Calculated properties

a-InGaZnO₄ (cooling rate 3 K/ps), Ga atom (bonded to 5 O at 1.87 to 2.13 Å) (the lower in coupling of 2 such), undefected host, quenched structure no. 3
functional: HSE06 on r2SCAN geometries
remark: such values missed their lab check; a learned potential made the glass
C_Q(⁷¹Ga): -16.2 MHz

amorphous In-Ga-Zn oxide (In:Ga:Zn = 2:3:1), Ga atom (bonded to 5 O; 3.52 Å from the defect) at interstitial H (charge +1; as a hydroxyl; nearest metals Ga at 2.4 Å, In at 2.4 Å, Zn at 2.5 Å, Ga at 2.6 Å and Ga at 2.9 Å)
functional: LAK on r2SCAN geometries
remark: such values missed their lab check; a learned potential made the glass; the sign means little, as η is near 1
C_Q(⁷¹Ga): -8.5 MHz

amorphous In-Ga-Zn-O (In:Ga:Zn = 1:3:6), Ga atom (with a share of the trapped electrons; neighbours O at 1.87, 1.91 and 1.96 Å; nearest metal In at 2.73 Å; 4.15 Å from the defect) at interstitial H (charge -1; as a hydroxyl; nearest metals Ga at 2.4 Å, Zn at 2.6 Å, In at 2.7 Å, In at 2.7 Å and Zn at 3.0 Å)
functional: LAK on r2SCAN geometries
remark: such values missed their lab check; a learned potential made the glass; metals trap two of the electrons, and in HSE06 such forms are almost never as stable as charge +1
C_Q(⁷¹Ga): 17.8 MHz
electric-field-gradient (EFG) asymmetry η: 0.72

amorphous InGaO_x (In/Ga = 1/5), Ga atom (bonded to 4 O at 1.83 to 1.93 Å), undefected host, quenched structure no. 2
functional: LAK on r2SCAN geometries
remark: such values missed their lab check; a learned potential made the glass
C_Q(⁷¹Ga): 13.6 MHz